[DFT-PBEsol] Sn3Pb4S7 (Cm, #8), neutral Sn on the Pb site (site 3 of 4), 42-site supercell, all Δμ = 0 relative to the elemental phases: defect formation energy = 0.20 eV
[DFT (LDA)] Pd4SrSi2 (P4_2/mnm, #136), neutral vacant Pd site, 28-site supercell, all Δμ = 0 relative to the elemental phases (remark: doubtful: it includes the strain energy of another functional's geometry): defect formation energy = 2.32 eV